Q: What does optB88-vdW give for orthorhombic Y2ScAl2In3N8 [Cmm2] (remark: doubtful: it includes the strain energy of another functional's geometry)?
A: The energy of mixing from Y2Sc3In3N8 and Y2Al3In3N8 in the Cmm2 structure is 138.7 meV/atom.

Q: What does optB88-vdW give for Y2Sc2AlIn3N8 [P2] (remark: doubtful: it includes the strain energy of another functional's geometry)?
A: The energy of mixing from Y2Sc3In3N8 and Y2Al3In3N8 in the Cmm2 structure is 68.97 meV/atom.